Within PBEsol, scandium-doped wurtzite GaN (20.8% of cation sites) (no applied stress, one SQS realization with cell contents Ga38Sc10N48, uniformly poled (one domain)) (remark: the same calculation in r2SCAN+rVV10 missed its lab check) is found to have a piezoelectric coefficient d33 of 7.0 pm/V, a piezoelectric coefficient d31 of -3.0 pm/V, a piezoelectric coefficient d15 of -3.7 pm/V and a substrate-clamped piezoelectric response d33,f along c of 4.60 pm/V.